gas-phase ion-pair formation e⁻ + BCl2(NHtBu) → BCl2⁻ + NHtBu⁺ (rearranged) + e⁻ by r2SCAN-D4//ωB97X-D3(BJ) (remark: not checked against measurements) -> thermochemical threshold energy at 0 K 9.13 eV
the gas-phase dissociative electron attachment e⁻ + OCH2CF3 → CF3CHO⁻ + H, parent molecule: 2,2,2-trifluoroethoxyl radical by ωB97M-V//ωB97X-D3(BJ) (remark: not checked against measurements) -> thermochemical threshold energy at 0 K 0.56 eV
dissociative electron attachment to gas-phase SFBr yielding Br⁻ and SF by ωB97M-V//ωB97X-D3(BJ) (remark: not checked against measurements) -> thermochemical threshold energy at 0 K -0.97 eV
gas-phase electron-impact dissociative ionization e + WF5Cl → WF5⁺ + Cl + 2e by CCSD(T)//ωB97X-D3(BJ) (remark: not checked against measurements; some of this molecule's thresholds have a large triples correction) -> thermochemical threshold energy at 0 K 12.32 eV
gas-phase dissociative electron attachment e⁻ + WF5(NEtMe) → WF4(NEtMe)⁻ + F by B2GP-PLYP-D3(BJ)//ωB97X-D3(BJ) (remark: not checked against measurements) -> thermochemical threshold energy at 0 K 3.20 eV
dipolar dissociation (DD) channel e⁻ + In(OAc)3 → [OAc]⁻ + [In(OAc)2]⁺ + e⁻ (gas phase) by ωB97M-V//ωB97X-D3(BJ) (remark: not checked against measurements) -> thermochemical threshold energy at 0 K 7.88 eV
dipolar dissociation (DD) channel e⁻ + P(NH2)3 → [NH2]⁻ + [P(NH2)2]⁺ + e⁻ (gas phase) by PBE0-D3(BJ)//ωB97X-D3(BJ) (remark: not checked against measurements) -> thermochemical threshold energy at 0 K 8.95 eV
the gas-phase dissociative electron attachment e⁻ + Mo(NtBu)(NH2)2 → Mo(NH2)2 + NtBu⁻ by r2SCAN-D4//ωB97X-D3(BJ) (remark: not checked against measurements; a ground state's spin is unsure) -> thermochemical threshold energy at 0 K 4.01 eV
electron-impact fragmentation of SeF3 gas into the cation SeF2⁺ and the atomic anion F⁻ by CCSD(T)//ωB97X-D3(BJ) (remark: not checked against measurements) -> thermochemical threshold energy at 0 K 9.12 eV
the gas-phase dissociative electron attachment e⁻ + AsCl2Br → AsCl2⁻ + Br by CCSD(T)//ωB97X-D3(BJ) (remark: not checked against measurements; a ground state's spin is unsure) -> thermochemical threshold energy at 0 K 0.74 eV
CF3CH2⁻ + O dissociation channel of electron attachment to an isolated OCH2CF3 molecule, parent molecule: 2,2,2-trifluoroethoxyl radical by B2GP-PLYP-D3(BJ)//ωB97X-D3(BJ) (remark: not checked against measurements) -> thermochemical threshold energy at 0 K 2.38 eV
electron-impact fragmentation of HfH2F2 gas into the cation HfHF2⁺ and the atomic anion H⁻ by ωB97M-V//ωB97X-D3(BJ) (remark: not checked against measurements) -> thermochemical threshold energy at 0 K 10.36 eV
gas-phase dissociative ionization e⁻ + SiH2Ph → SiHPh⁺ + H + 2 e⁻ by PBE0-D3(BJ)//ωB97X-D3(BJ) (remark: not checked against measurements) -> thermochemical threshold energy at 0 K 10.56 eV
gas-phase ion-pair formation e⁻ + Ta(NEt)I3 → Ta(NEt)I2⁺ + I⁻ + e⁻ by r2SCAN-D4//ωB97X-D3(BJ) (remark: not checked against measurements) -> thermochemical threshold energy at 0 K 7.89 eV
the gas-phase ion-pair formation e⁻ + SiHClBrI → SiHBrI⁺ + Cl⁻ + e⁻ by PBE0-D3(BJ)//ωB97X-D3(BJ) (remark: not checked against measurements) -> thermochemical threshold energy at 0 K 8.49 eV
dissociative (e,2e) reaction of gas-phase POI2 leading to neutral PI2 and the O⁺ ion by B2GP-PLYP-D3(BJ)//ωB97X-D3(BJ) (remark: not checked against measurements) -> thermochemical threshold energy at 0 K 18.47 eV
formation of the OH⁺ fragment ion via e⁻ + Au(OH) → Au + OH⁺ + 2e⁻ in the gas phase by r2SCAN-D4//ωB97X-D3(BJ) (remark: not checked against measurements) -> thermochemical threshold energy at 0 K 15.48 eV
dissociative electron attachment to gas-phase HNCO yielding O⁻ and HNC, parent molecule: isocyanic acid by CCSD(T)//ωB97X-D3(BJ) (remark: not checked against measurements) -> thermochemical threshold energy at 0 K 4.26 eV
MoBr2⁻ + Br dissociation channel of electron attachment to an isolated MoBr3 molecule by r2SCAN-D4//ωB97X-D3(BJ) (remark: not checked against measurements) -> thermochemical threshold energy at 0 K 0.89 eV
gas-phase dissociative ionization e⁻ + PhCN → Ph + CN⁺ + 2 e⁻, parent molecule: benzonitrile by ωB97M-V//ωB97X-D3(BJ) -> thermochemical threshold energy at 0 K 19.87 eV
gas-phase ion-pair formation e⁻ + AlMe(OH)2 → Al(OH)2⁺ + CH3⁻ + e⁻ by r2SCAN-D4//ωB97X-D3(BJ) (remark: not checked against measurements; a structure keeps a stray imaginary mode) -> thermochemical threshold energy at 0 K 10.84 eV
dissociative (e,2e) reaction of gas-phase BiF4 leading to neutral BiF3 and the F⁺ ion by PBE0-D3(BJ)//ωB97X-D3(BJ) (remark: not checked against measurements) -> thermochemical threshold energy at 0 K 18.48 eV
gas-phase ion-pair formation e⁻ + MgH(vinyl) → MgH⁺ + C2H3⁻ + e⁻ by PBE0-D3(BJ)//ωB97X-D3(BJ) (remark: not checked against measurements) -> thermochemical threshold energy at 0 K 9.43 eV
the gas-phase ion-pair formation e⁻ + TaF4(SMe) → TaF3(SMe)⁺ + F⁻ + e⁻ by ωB97M-V//ωB97X-D3(BJ) (remark: not checked against measurements) -> thermochemical threshold energy at 0 K 9.58 eV